First-principles data

We ran AM05 on Sc2CuGa3 [Pmm2, No. 25] and found that its mean density of states in a window of roughly ±0.4 eV centred on EF is 0.541 states/eV per atom.